When Mg₂ScAlSe₅ (magnesium scandium aluminum selenide) [P3m1] is calculated with r2SCAN+rVV10, the calculated energy gap is 2.06 eV.

We ran DFT (r2SCAN) on sodium pyrosilicate [C2] and found that its calculated energy gap is 4.16 eV.